compound, symmetry, case, theory, remark, result
orthorhombic SrRuO3 (SRO), Imma, -1% biaxial strain in the (010) plane, PET-OMat-S (machine-learned potential), -, "energy relative to the unstrained cell 2.988 meV/atom; mean in-plane stress, positive in tension -3.739 GPa"
monoclinic Al2 As1 Ga1 In1 P2 Sb1, Cm, -3% biaxial strain in the (010) plane, r²SCAN, -, "energy relative to the unstrained cell 20.56 meV/atom; mean in-plane stress, positive in tension -4.492 GPa"
Y6N5F, C2/m, -2% biaxial strain in the (001) plane, PET-MAD-S 1.6 (machine-learned potential), -, "energy relative to the unstrained cell 11.50 meV/atom; mean in-plane stress, positive in tension -6.508 GPa"
Pt7Ni, Fm-3m, -1% uniaxial strain along [111], EAM (force field), -, "energy relative to the unstrained cell 1.178 meV/atom; uniaxial stress, positive in tension -2.612 GPa"
cubic Re1 S1 Te1, F-43m, +2% biaxial strain in the (111) plane, GGA-PBEsol, -, "energy relative to the unstrained cell 7.865 meV/atom; mean in-plane stress, positive in tension 2.942 GPa"
HfO2, P42/nmc, +4.5% shear strain between [001] and [110], GGA-PBEsol, -, energy relative to the unstrained cell 2.442 meV/atom; shear stress 1.661 GPa
tetragonal Ca1 Cu1 Se4 Zn2, I-42m, +2.4% uniaxial strain along [110], r²SCAN, -, "energy relative to the unstrained cell 1.081 meV/atom; uniaxial stress, positive in tension 0.554 GPa"
rhombohedral O12 W1 Y6, R-3, +1% uniaxial strain along [0001], MACE-MPA-0 (machine-learned potential), -, "energy relative to the unstrained cell 0.835 meV/atom; uniaxial stress, positive in tension 1.889 GPa"
tetragonal Al3 Mo2, I4/mmm, "+2.4% biaxial strain in the (001) plane, other dimensions held", PET-MAD-S 1.6 (machine-learned potential), -, "energy relative to the unstrained cell 17.16 meV/atom; mean in-plane stress, positive in tension 7.171 GPa"
rhombohedral C1 Nb2 Se2, R-3m, +1% biaxial strain in the (0001) plane, r2SCAN+D3(BJ), -, "energy relative to the unstrained cell 3.033 meV/atom; mean in-plane stress, positive in tension 2.887 GPa"
monoclinic As1 Bi3 Sb2 Y6, C2, -1.5% uniaxial strain along [100], PET-OMAD-S (machine-learned potential), -, "energy relative to the unstrained cell 1.355 meV/atom; uniaxial stress, positive in tension -1.005 GPa"
rhombohedral C5 Cr1 Mo2 Zr2, R3m, -1% uniaxial strain along [0001], SevenNet-l3i5 (machine-learned potential), -, "energy relative to the unstrained cell 0.916 meV/atom; uniaxial stress, positive in tension -2.652 GPa"
hexagonal Cs4 K2 P1 Sb1, P-6m2, +2% uniaxial strain along [0001], r²SCAN, -, "energy relative to the unstrained cell 0.933 meV/atom; uniaxial stress, positive in tension 0.335 GPa"
orthorhombic Mg2TiO4 (magnesium orthotitanate), Imma, -2.4% biaxial strain in the (010) plane, GGA-PBEsol, -, "energy relative to the unstrained cell 11.25 meV/atom; mean in-plane stress, positive in tension -6.830 GPa"
Bi2S3, Pccn, "+2.4% biaxial strain in the (001) plane, other dimensions held", GGA-PBEsol, -, "energy relative to the unstrained cell 6.103 meV/atom; mean in-plane stress, positive in tension 1.405 GPa"
monoclinic Ag3 Au8, C2/m, +1.5% biaxial strain in the (001) plane, GGA-PBEsol, -, "energy relative to the unstrained cell 3.266 meV/atom; mean in-plane stress, positive in tension 1.772 GPa"
tetragonal Ba1 Ca2 F1 Ga1 O4, I4/mcm, -2% biaxial strain in the (001) plane, PET-OMat-S (machine-learned potential), -, "energy relative to the unstrained cell 7.192 meV/atom; mean in-plane stress, positive in tension -4.229 GPa"
rhombohedral C5 Hf1 Ti4, R-3m, -1.5% uniaxial strain along [11-20], PET-OMat-S (machine-learned potential), -, "energy relative to the unstrained cell 2.953 meV/atom; uniaxial stress, positive in tension -5.908 GPa"
Ti2CuAl, P21/m, +2.4% uniaxial strain along [100], PET-MAD-S 1.6 (machine-learned potential), -, "energy relative to the unstrained cell 1.732 meV/atom; uniaxial stress, positive in tension 1.552 GPa"
Zr2MoGe2, P4/mbm, +2% biaxial strain in the (100) plane, r²SCAN, -, "energy relative to the unstrained cell 8.846 meV/atom; mean in-plane stress, positive in tension 4.241 GPa"
L12 Fe3Pt, Pm-3m, +1.5% uniaxial strain along [110], r²SCAN, doubtful, energy relative to the unstrained cell -11.74 meV/atom
CdZn6Se7, R3m, +1.5% biaxial strain in the (0001) plane, PET-OMat-S (machine-learned potential), -, "energy relative to the unstrained cell 3.604 meV/atom; mean in-plane stress, positive in tension 1.536 GPa"
orthorhombic As2 Mg2 Zn1, Ibam, -1.5% uniaxial strain along [001], GGA-PBEsol, -, "energy relative to the unstrained cell 0.704 meV/atom; uniaxial stress, positive in tension -0.775 GPa"
tetragonal Pb2 S1 Se1, P4/mmm, +4.5% shear strain between [001] and [110], PET-OMAD-S (machine-learned potential), -, energy relative to the unstrained cell 1.962 meV/atom; shear stress 0.522 GPa